r2SCAN+rVV10 run on freestanding (001)-oriented monoclinic Hf₀.₅Zr₀.₅O₂ (P21/c) thin film with a thickness of 6 cation layers, Hf and Zr in alternate planes, 2×1 cell, bare, doped with 1 La for Hf and 1 F for O per 53 Å² cell, dopants in the middle layers (remark: not checked against measurements; its sign can depend on which middle layer the dopants took) finished: Δ(ΔE_vac) on doping (higher minus lower vacuum-level face of the undoped film) = -0.04 eV
r2SCAN+rVV10 run on a free-standing (101) film of 6 cation layers cut from tetragonal (P42/nmc) ZrO2, indexed on a 3.6 × 3.6 × 5.2 Å cell, with 2 H2O taken up on each face, doped with 1 La for Zr and 1 interstitial H per 45 Å² cell, dopants in the outermost cation layer (remark: not checked against measurements; includes a lasting rearrangement of the host; sensitive to the arrangement of H) finished: doping-induced change in the vacuum level difference (dopant-side surface minus opposite surface) = -0.52 eV